Simulation summary

| crystal | symmetry | system | functional | remark | result |
|---|---|---|---|---|---|
| CuAl | C2/m | 0.2 at.% Al-rich, unit cell with β = 125° | r²SCAN + transition-state theory with r²SCAN vibrations | this method missed its lab check on diffusion in compounds; leaves out a mechanism that could be faster; a lower path may exist | activation energy for net-transport (non-tracer) diffusion of Cu along the c axis at 300 °C 1.60 eV; lg D of Cu parallel to c at 100 °C, mass-transport diffusivity rather than tracer diffusivity, D in cm² s⁻¹ -24.4; lg D of Cu parallel to c at 300 °C, mass-transport diffusivity rather than tracer diffusivity, D in cm² s⁻¹ -16.8; lg D of Cu parallel to c at 400 °C, mass-transport diffusivity rather than tracer diffusivity, D in cm² s⁻¹ -14.7; D0,c(Cu), net-transport diffusivity, not tracer 0.002 cm²/s; activation volume for net-transport (non-tracer) diffusion of Cu along the c axis 0.60 atomic volumes |
| CuAl₂ (copper dialuminide) | I4/mcm | 0.2 at% Al above stoichiometry | PBEsol + transition-state theory with r²SCAN vibrations | the same calculation in r2SCAN missed its lab check on diffusion in compounds; a lower path may exist | local Arrhenius slope −kB ∂ln D/∂(1/T) at 300 °C for net-transport, non-tracer D of Cu within the basal plane 1.80 eV; common logarithm of the basal-plane net-transport diffusivity (not the tracer value) of copper in cm²/s at 100 °C -26.3; common logarithm of the basal-plane net-transport diffusivity (not the tracer value) of copper in cm²/s at 300 °C -17.8; common logarithm of the basal-plane net-transport diffusivity (not the tracer value) of copper in cm²/s at 400 °C -15.5 |